First-principles data

[r2SCAN+rVV10 with HSE06 band edges] monoclinic ZrS₃(001)/cubic GaAs(110) stack: valence band lineup (ZrS₃ measured from GaAs) = -1.23 eV, conduction band lineup (ZrS₃ measured from GaAs) = -0.57 eV
[r2SCAN with HSE06 band edges] ZrO₂–Ni₃Co interface (remark: a learned potential made the glass; doubtful): Schottky barrier to the valence band = 3.528 eV
[r2SCAN+rVV10 with HSE06 band edges] tetragonal AgAlS₂(110)/rhombohedral CaSnF₆(011̄2) stack: valence band lineup (AgAlS₂ measured from CaSnF₆) = 4.86 eV, conduction band lineup (AgAlS₂ measured from CaSnF₆) = 0.08 eV
[HSE06 with spin–orbit coupling] junction between In₀.₄₃₇₅Al₀.₅₆₂₅As and In₀.₈₁₂₅Al₀.₁₈₇₅P, pseudomorphic on InP(001): conduction band lineup (In₀.₈₁₂₅Al₀.₁₈₇₅P measured from In₀.₄₃₇₅Al₀.₅₆₂₅As) = -0.062 eV, valence band lineup (In₀.₄₃₇₅Al₀.₅₆₂₅As measured from In₀.₈₁₂₅Al₀.₁₈₇₅P) = 0.210 eV, calculated Eg(In₀.₄₃₇₅Al₀.₅₆₂₅As) = 1.528 eV, calculated Eg(In₀.₈₁₂₅Al₀.₁₈₇₅P) = 1.676 eV
[r2SCAN+rVV10] trigonal Nd₂O₂Se(0001)/rhombohedral CuAlO₂(011̄2) junction: W_sep = 1.00 J/m^2, shortest film–substrate distance = 1.82 Å, interface dipole potential = -0.97 eV
[DFT (r2SCAN)] PdTe2 on β-Ga2O3(001): interfacial energy γ = 1.69 J/m^2
[r2SCAN+rVV10 with HSE06 band edges] Os(0001)/TiO2-terminated BaTiO₃(001) interface: Schottky barrier to the conduction band = 0.09 eV
[r2SCAN+rVV10] tetragonal TiAl₃(101)/cubic Co₂MnSi(211) junction: W_sep = 4.02 J/m^2, shortest film–substrate distance = 2.25 Å, ΔΦ (TiAl₃ relative to Co₂MnSi) = 0.13 eV
[DFT (r2SCAN)] solid solution of potassium in ruthenium at a temperature of 400 K: ΔG_seg at grain boundaries = -0.898 eV, E_seg,min = -2.336 eV, ΔV per solute atom = 9.027 Å3
[hybrid DFT (HSE06)] P-doped Er₃Si₅(112̄1)/Si(001) interface (P on Si site), 2D concentration of 1.69×10¹⁴ atoms per cm² (remark: a coarse k-mesh; a lone dopant may differ; an idealized interface; the same calculation in r2SCAN failed its lab check): electron barrier change due to interface doping, ΦBn(doped) − ΦBn(clean) = -0.04 eV
[r2SCAN with HSE06 band edges] HfO₂–Ag₃Os interface (remark: a learned potential made the glass; doubtful): Schottky barrier to the valence band = 3.82 eV
[r2SCAN+rVV10] Ir(001)/diamond-type C(110) interface (remark: this method failed its lab check): W_sep = 5.43 J/m^2, metal–substrate work of adhesion Wa (not exceeding 2σ_metal) = 5.43 J/m^2, equilibrium contact angle = 58 °